Computed values

Q: What does rev-vdW-DF2 give for Rh(Me-amd)(CO) adsorbed on Al/Rh-terminated RhAl(110) (Me-amd: N,N'-dimethylacetamidinate)?
A: The net Bader charge of the adsorbate is -1.29 e, the change in work function due to adsorption of one adsorbate per 1.01 nm² is -0.97 eV and the ω_max of the adsorbate (harmonic) is 3098 1/cm.

Q: What does RPBE//r2SCAN+rVV10 give for the reaction SiH2I2(g) → SiH2I* + I* (dissociative adsorption; the two halves go to neighbouring atoms of two dimers in one row) at whichever two nearby dimer atoms give the lowest path (bare Si and bare Si) on clean Si(001)-2×1 (2.36 nm² cell) (remark: not checked against measurements)?
A: The E_ads of the unreacted molecule (negative = bound) is 0.04 eV and the product energy referenced to the separated reactants, at the energetically preferred site found is -1.88 eV.

Q: What does rev-vdW-DF2 give for cyclo[C(CH2CH3)CH2CH2CH2CH2] adsorbed on Co(0001) (remark: this method missed its lab check)?
A: The E_form using CH4 gas and H2 gas as references is 5.02 eV.

Task: estimate the r2SCAN result for a free-standing (001) slab, 0.78 nm thick, of molybdenum disilicide (space group I4/mmm) (slab of 6 atomic layers cleaved to leave Si 1.29 Å above the underlying Mo plane on each face, upper face carrying an ordered array of 9.7 N adatoms per nm²) (remark: not checked against measurements).
Answer: energy of adsorption per nitrogen atom from 1/2 N2, negative when bound, neglecting zero-point vibrations -0.60 eV

Q: What does PBEsol give for the band of the bend of OH bonded to Si (mixed with the motion of the slab's own bonds; the higher in wavenumber of 2 such; one mode per cell) at the reacting site before the step O-H* + Si(nPr)Cl3 → O-Si(nPr)Cl2* + HCl on hydroxylated (101) face of α-cristobalite SiO2 with 4.9 OH nm⁻² present as single silanols (cell area 1.6 nm²) (remark: such values missed their lab check in r2SCAN+rVV10)?
A: The harmonic normal-mode frequency is 990 1/cm.

Task: estimate the LDA on r2SCAN geometries result for the coherent twin boundary on (111) in Ge (space group Fd-3m) (under 3% tensile strain along the plane's normal, counting the work against that constant stress) (remark: not checked against measurements).
Answer: fault energy per unit area 30.2 mJ/m²

Q: What does HSE06 give for the Au interstitial in beta-silicon nitride (space group P63/m) (charge 0, spin 1/2, about C3h symmetry, nucleus: Si with 4 N at 1.73 Å, 6.06 Å from the atom with the most spin, mean of 6 alike) (remark: the isotropic part lacks core polarization)?
A: The isotropic HFCC of ²⁹Si is -0.98 MHz and the ²⁹Si anisotropic hyperfine parameter b (with A∥ = a + 2b) is -0.05 MHz.

Task: estimate the r2SCAN + dilute-defect thermodynamics result for titanium disilicide (space group Cmcm) (0.2 atomic percent excess silicon) (remark: this method missed its lab check on diffusion in compounds).
Answer: effective diffusion activation energy, Si vacancy mechanism, c direction, 300 °C, including vacancy formation and migration 1.63 eV and effective diffusion activation energy, interstitial Si, c direction, 300 °C, including formation and migration contributions 4.83 eV

Q: What does r2SCAN give for F-43m 3C-SiC with Bi impurities filling 6.25% of the C sites (N_Bi = 3.0×10²¹ cm⁻³) (regularly spaced neutral dopants, constrained to the pristine r2SCAN cell) (remark: not checked against measurements)?
A: The SOC-induced change in EF − E_CBM (undoped host, rigid-band approximation, same electron concentration) is 0.000 eV.

Q: What does r2SCAN+rVV10//rev-vdW-DF2 give for MoBr4 on Mo(110) (remark: the same calculation in rev-vdW-DF2 missed its lab check; some starts fell apart, so it may be short-lived)?
A: The chemisorption or physisorption energy (negative if bound) is -6.63 eV and the formation energy w.r.t. Mo(s) + HBr(g) + H2(g) is -7.85 eV.

Q: What does rev-vdW-DF2 give for the elementary step TaCl5* + SiCl3* → TaCl4* + SiCl4* on Si-terminated TaSi2(10-12) (remark: the surface itself rearranges; the barrier may be far too high, as the path may not begin at the reactant's lowest pose; further bonds break past the saddle)?
A: The r(Ta···Cl) of the scissile bond in the transition structure is 3.08 Å, the Cl–Si distance in the transition state, forming bond is 2.63 Å, the magnitude of the TS imaginary frequency with the slab atoms held fixed is 125 1/cm, the net charge on the adsorbate at the saddle point (Bader partitioning) is -1.56 e and the ZPE difference between transition state and initial state is -0.01 eV.

Task: estimate the r2SCAN on r2SCAN+rVV10 geometries result for a Cl atom (bonded to Al; accepting an H bond from O; one of 3 alike) of intact adsorbed AlCl3 on am-Al2O3 with a surface OH concentration of 7.2 per nm² (adsorbed at a surface density of 0.90 × 10¹⁴ per cm²) (remark: one small patch, and a learned potential made the glass; the surface is metastable, as it has a lower form; a bond of the surface opens).
Answer: net Bader charge of the chlorine atom in the ground state -0.81 e, final-state Bader charge of Cl, including the core-hole charge 0.03 e, increase in the adsorbate's Bader electron population with the core hole (an overestimate of the charge transfer) 0.09 and range of initial-state Cl 2p3/2 core-level shifts among like atoms (max − min) 0.33 eV

Task: estimate the r2SCAN+rVV10 result for methoxo(methyl)bis(methylcyclopentadienyl)hafnium adsorbed on AlN(0001), with NH2 on three in four of the top Al atoms and NH3 on the rest (1.00 nm² cell) (remark: the polar slab has an unscreened field).
Answer: difference in cell dipole moment, after minus before adsorption (positive if its positive end points outward) -0.30 e Å, zero-point energy correction to the adsorption energy 0.01 eV and harmonic entropy change of adsorption, ΔS_ads(250 °C, 1 bar) -196 J/(mol K)

Task: estimate the transition-state theory on HSE06-D3(BJ) on r2SCAN+rVV10 geometries result for one Kr atom on free-standing graphene with a six-atom hole (one ring) whose 6 rim atoms each carry one H (remark: not checked against measurements; rough, by a factor of ten or more; no tunnelling).
Answer: log10 of the crossing frequency in s⁻¹ through a single pore from the gas at 1 bar, 25 °C -46.2 and log10 of the crossing frequency in s⁻¹ through a single pore from the gas at 1 bar, 400 °C -17.3

Task: estimate the r2SCAN+rVV10 result for zincblende Al0.67Sc0.33N with 12.5% Si and 4.17% charge-compensating vacancies on the cation sublattice (unstressed, disorder represented by a single Al24Sc16Si6N48 quasirandom cell).
Answer: effective coordination number (ECN) of Al 3.9, average bond length of Al 1.900 Å, effective coordination number (ECN) of Sc 3.9, average bond length of Sc 2.072 Å, effective coordination number (ECN) of Si 3.9 and average bond length of Si 1.772 Å

Task: estimate the transition-state theory on ωB97M-V//PBE0-D3(BJ) result for the gas-phase reaction TaHCl4 → TaCl3 + HCl (remark: not checked against measurements; the program warned about an electronic state).
Answer: log10[k∞(200 °C)/s⁻¹] -12.3, log10[k∞(300 °C)/s⁻¹] -7.7 and log10[k∞(400 °C)/s⁻¹] -4.5

Task: estimate the rev-vdW-DF2 result for Ru(C2H5)F4(a) → RuF4(a) + C2H5(a) on the ruthenium (0001) surface (remark: the saddle has no imaginary mode on a rigid slab; further bonds break past the saddle).
Answer: r(Ru···C) of the scissile bond in the transition structure 2.94 Å, net charge on the adsorbate at the saddle point (Bader partitioning) -1.37 e and ZPE difference between transition state and initial state -0.03 eV

Q: What does PBE0-D3(BJ)//ωB97X-D3(BJ) give for the gas-phase ion-pair formation e⁻ + InH2(OiPr) → InH(OiPr)⁺ + H⁻ + e⁻ (remark: not checked against measurements)?
A: The 0 K thermochemical limit for the reaction is 8.92 eV.

Q: What does RPBE//r2SCAN+rVV10 give for the reaction NH3(g) → N(surface) + 3/2 H2(g) on aluminum (111) surface, bare before adsorption, with 1.2 × 10¹⁴ N atoms/cm² adsorbed (0.83 nm² surface cell) (remark: r2SCAN+rVV10 missed its lab check; a rebuilt layer, which a real surface needn't reach)?
A: The average reaction energy from zero to this coverage is 0.23 eV.

Q: What does HSE06 on r2SCAN geometries give for an O atom (neighbours In at 2.10 Å (which has 5 O), In at 2.15 Å (5 O), In at 2.21 Å (5 O), In at 2.52 Å (6 O); 2.56 Å from the defect) at an O vacancy (charge 0; the missing O was bonded to 3 In; nearest metals In at 1.5 Å, In at 2.1 Å, In at 2.5 Å, Zn at 2.8 Å and Zn at 3.3 Å) in a-InGaZnO (In:Ga:Zn = 4:2:3) (remark: such values missed their lab check; a learned potential made the glass)?
A: The ¹⁷O quadrupolar coupling constant C_Q is -2.76 MHz and the η (EFG) is 0.87.

Q: What does scalar-relativistic LDA give for a free pair of neutral phosphorus and germanium atoms (lowest-lying state found, measured from the free-atom dissociation limit) (remark: not checked against measurements)?
A: The pair interaction energy at an interatomic distance of 0.5 Å is 945.0 eV, the pair interaction energy at an interatomic distance of 0.6 Å is 531.5 eV, the pair interaction energy at an interatomic distance of 0.7 Å is 299.7 eV, the pair interaction energy at an interatomic distance of 0.8 Å is 177.4 eV, the pair interaction energy at an interatomic distance of 0.9 Å is 110.3 eV and the pair interaction energy at an interatomic distance of 1 Å is 70.66 eV.

Q: What does scalar-relativistic ωB97M-V give for a free pair of neutral helium and sodium atoms (lowest-lying state found, measured from the free-atom dissociation limit) (remark: not checked against measurements)?
A: The pair interaction energy at an interatomic distance of 0.6 Å is 55.85 eV, the pair interaction energy at an interatomic distance of 0.7 Å is 37.55 eV, the pair interaction energy at an interatomic distance of 0.8 Å is 24.66 eV, the pair interaction energy at an interatomic distance of 0.9 Å is 16.01 eV, the pair interaction energy at an interatomic distance of 1 Å is 10.37 eV and the pair interaction energy at an interatomic distance of 1.1 Å is 6.730 eV.

Q: What does RPBE//r2SCAN+rVV10 give for the initially bare bixbyite Y2O3(111) surface after replacement of 6.2 O/nm² with Cl (2 Cl per O replaced) (1.94 nm² surface cell) (remark: a rebuilt layer, which a real surface needn't reach)?
A: The vacuum-level shift ΔE_vac from the unmodified surface, with the slab-interior potential as reference is 2.39 eV.

Task: estimate the HSE06 on r2SCAN+rVV10 geometries result for a 5-layer stack of WS2 in AbA BcB AbA BcB CaC stacking (anion positions in capital letters, lowest atomic plane first) (remark: not checked against measurements).
Answer: average electrostatic potential at the atoms of layer 2 relative to those of layer 1 (layers numbered from the bottom) -41.2 mV, average electrostatic potential at the atoms of layer 3 relative to those of layer 2 (layers numbered from the bottom) 48.9 mV, average electrostatic potential at the atoms of layer 4 relative to those of layer 3 (layers numbered from the bottom) -49.4 mV and average electrostatic potential at the atoms of layer 5 relative to those of layer 4 (layers numbered from the bottom) -54.7 mV

Q: What does HSE06 on r2SCAN+rVV10 geometries give for monoclinic Hf0.5Zr0.5O2, space group P21/c, with Ti substituted on 6.25% of the cation sublattice (epitaxially strained to the (001) plane of the polar phase at 0% biaxial strain, in its own lowest-energy orientation, single Hf15Zr15Ti2O64 SQS) (remark: not checked against measurements)?
A: The ΔE_HOMO relative to the polar Pca2_1 film, aligned at the anions is -0.06 eV and the conduction band edge relative to that of the polar Pca21 film, with levels aligned at the anions is 0.00 eV.

Task: estimate the ωB97M-V//ωB97X-D3(BJ) result for SiCl3⁻ formation from Ga(SiCl3)Cl2 by gas-phase DEA with loss of neutral GaCl2 (remark: not checked against measurements).
Answer: 0 K thermochemical limit for the reaction -0.16 eV

Task: estimate the r2SCAN result for a Ga atom (bonded to 4 O; 3.41 Å from the defect) at an O vacancy (charge 0; the missing O was bonded to 4 In; nearest metals In at 1.7 Å, In at 2.3 Å, In at 2.6 Å, In at 2.7 Å and Ga at 3.4 Å) in a-InGaZnO (In:Ga:Zn = 10:1:1) (remark: not checked against measurements; a learned potential made the glass; it may ionize in a larger cell; with the core hole its sign may differ).
Answer: initial-state Ga 1s binding energy relative to the average for gallium in the defect-free film 0.04 eV and initial-state ΔBE(Ga 1s) vs. the same atom without the defect -0.01 eV

Task: estimate the HSE06 (relaxed in HSE06) result for F on O's site in amorphous Ga-Zn oxide (Ga:Zn = 1:2) (at an O site originally bonded to Ga at 1.82 Å, Zn at 1.92 Å, Zn at 1.99 Å, Fermi level at the conduction band minimum, against ½F2 and ½O2) (remark: a learned potential made the glass; not checked against measurements; one site in one model).
Answer: formation energy in charge state +1 -0.57 eV

Task: estimate the LAK on r2SCAN geometries result for interstitial H (charge 0; as H on metal; nearest metals Zn at 1.7 Å, Zn at 1.7 Å, Ga at 2.5 Å, Zn at 2.9 Å and In at 3.4 Å) in a-InGaZnO (In:Ga:Zn = 1:3:6) (remark: not checked against measurements; a learned potential made the glass; the structure isn't a minimum in HSE06; this form is never the stable one in HSE06).
Answer: standard deviation σ of the entire In, Ga and H hyperfine pattern in ESR 13.1 mT, standard deviation σ of the entire In, Ga and H hyperfine pattern in ESR after removing the nucleus with the largest contribution 2.7 mT and fractional spin participation ratio in a supercell of approximately 150 atoms 0.062

Q: What does LAK ΔSCF on r2SCAN geometries give for a Zn atom (with a share of the trapped electrons; neighbours O at 2.00, 2.00 and 2.04 Å; nearest metal Zn at 2.56 Å; 1.87 Å from the defect) at an O vacancy (charge 0; the missing O was bonded to 4 Zn; nearest metals Zn at 1.7 Å, Zn at 1.9 Å, Zn at 2.1 Å, Zn at 2.8 Å and Zn at 2.9 Å) in a-In-Zn-O (cation ratio In:Zn = 1:5) (remark: not checked against measurements; a learned potential made the glass; it may ionize in a larger cell)?
A: The Zn 2p binding energy relative to the average for zinc in the defect-free film is -0.52 eV.

Q: What does HSE06 on r2SCAN geometries give for a hydroxyl's O at interstitial H (charge +1) in amorphous In-Zn oxide (In:Zn = 1:1) (remark: such values missed their lab check; a learned potential made the glass; some sites aren't minima in HSE06; most sites include a lasting rearrangement of the glass)?
A: The mean abs(C_Q) of ¹⁷O over 15 sites is 4.66 MHz, the lower end of the range of ¹⁷O C_Q magnitudes across 15 sites is 2.03 MHz, the highest absolute value of C_Q(¹⁷O) across 15 sites is 6.94 MHz, the 1σ spread in the magnitude of C_Q(¹⁷O) across 15 sites is 1.41 MHz, the unsigned ¹⁷O QCC (C_Q), avg. of the 5 O(2 In, 1 Zn) sites is 4.39 MHz and the size of the quadrupole coupling C_Q of ¹⁷O (mean over the 4 sites where it's bonded to 3 In) is 4.82 MHz.

Q: What does PBEsol give for polar orthorhombic (Pca21) Hf0.5Zr0.5O2 with Ba on 6.25% of the cation sites and compensating vacancies on 3.12% of the O sites ((111) film at -2% biaxial strain, one quasi-random Hf15Zr15Ba2O62 cell, single domain, axis 1 the long one and 3 along the polarization as counted from fluorite) (remark: not checked against measurements)?
A: The substrate-clamped piezoelectric constant d33,f in the out-of-plane direction is -18.96 pm/V.